[r2SCAN] amorphous In-Ga-Zn-O (In:Ga:Zn = 1:3:2), Ga atom (bonded to 4 O; 3.37 Å from the defect) at an O vacancy holding one H (charge -1; as H on metal; the missing O was bonded to 1 Ga and 3 Zn; nearest metals Ga at 1.6 Å, Zn at 1.6 Å, Ga at 2.0 Å, Ga at 3.2 Å and Ga at 3.3 Å) (remark: such values missed their lab check; a learned potential made the glass; it may ionize in a larger cell; metals trap two of the electrons, and in HSE06 such forms are almost never as stable as charge +1): quadrupole coupling C_Q of ⁷¹Ga = -11.7 MHz, field-gradient asymmetry η = 0.58
[r2SCAN] amorphous InGaZnO4 of low density (5.53 g/cm³), Ga atom (bonded to 4 O; 4.00 Å from the defect) at interstitial H (charge -1; as H on metal; nearest metals Zn at 1.6 Å, In at 2.0 Å, Zn at 3.2 Å, Zn at 3.3 Å and In at 3.7 Å) (remark: such values missed their lab check; a learned potential made the glass; usually not the lowest form at this charge): quadrupole coupling C_Q of ⁷¹Ga = -16.5 MHz, field-gradient asymmetry η = 0.85
[HSE06 on r²SCAN geometries] a-Ga2O3, Ga atom (bonded to 5 O at 1.86 to 2.04 Å), undefected host, quenched structure no. 4 (remark: such values missed their lab check; a learned potential made the glass): quadrupole coupling C_Q of ⁷¹Ga = -17.5 MHz
[LAK on r²SCAN geometries] amorphous In-Ga-Zn-O (In:Ga:Zn = 1:2:1), Ga atom (bonded to 4 O; 3.78 Å from the defect) at interstitial H (charge +1; as a hydroxyl; nearest metals Ga at 2.3 Å, Zn at 2.4 Å, Ga at 2.5 Å, Zn at 2.7 Å and Ga at 2.9 Å) (remark: such values missed their lab check; a learned potential made the glass): quadrupole coupling C_Q of ⁷¹Ga = 17.8 MHz